Calculated properties

Within transition-state theory on rev-vdW-DF2//r2SCAN+rVV10 (no better than guessing on published processes), the initial uptake of MoCl5 after the inhibitor diethyl disulfide (100 Pa; a layer with a one-molecule gap in each cell wherever it stays) on bare W(110) versus amorphous Si3N4 with 4.3 NH2 and 4.3 NH per nm² (precursor at 10 Pa) (remark: this method missed its lab check on sticking probabilities; first steps on ideal surfaces, not a film's selectivity; one patch of a glass that a learned potential made; the limits are for a further step that takes 1 s or no time; the slab has a lower form; this approach missed its lab check on selectivity; uptake on Si3N4 may be too high; uptake on W(110) is rough) is found to have a lower bound on the orders of magnitude by which uptake is faster on W(110) than on Si3N4 at 550 °C of 0.4 and an upper limit of log10(R_W(110)/R_Si3N4) for uptake at 550 °C of 1.4.